| formula | space group | case | theory | isotropic part of the nitrogen-14 hyperfine tensor [MHz] | dipolar hyperfine coupling T of ¹⁴N (A∥ = A_iso + 2T) [MHz] | CQ(¹⁴N) [MHz] | N↑ − N↓ in the atom's Voronoi cell [electrons] |
|---|---|---|---|---|---|---|---|
| wurtzite AlN | P63mc | B on Al's site next to C on N's site, charge 0, spin 1/2, about C1 symmetry, nucleus: N with 4 Al at 1.89 to 1.91 Å, 3.03 Å from the atom with the most spin | DD-PBE0 on HSE06 geometries | 6.81 | 2.77 | 0.36 | 0.050 |